Simulation summary

1. ordered Hf0.75Zr0.25O2 (Pmm2): SevenNet-l3i5 (machine-learned potential) formation energy from the elements -3.45 eV atom⁻¹
2. Li2Nb4O11 (C2/m): SevenNet-0+D3(BJ) (machine-learned potential) atomic volume 13.4 Å³/atom
3. trigonal Te (P3121), +0.75% uniaxial strain along [11-20]: MACE-MPA-0+D3(BJ) (machine-learned potential) (remark: doubtful: it relaxed to a cell whose proportions differ from the given one's by over 8%) strain energy 0.104 meV atom⁻¹, σ (uniaxial, tension positive) 0.153 GPa
4. NbSn2S3Se3 (P3m1), -4.5% biaxial strain in the (0001) plane: rev-vdW-DF2 atomic volume 22.2 Å³/atom